crystal; symmetry; case; functional; result
tetragonal K₂TiWN₄; I4̄; neutral nitrogen vacancy, 40-atom supercell; TM; "calculated max. energy gap near E_F 1.761 eV; calculated HOMO-LUMO gap 0.027 eV"
monoclinic CsRbAg₂HfSe₄; P2; neutral hafnium vacancy, 36-atom supercell; DD-r²SCANH; "calculated max. energy gap near E_F 1.661 eV; net spin magnetization integrated over the cell 2 Bohr magnetons; maximum spin magnetic moment on a single atom 0.476 Bohr magnetons"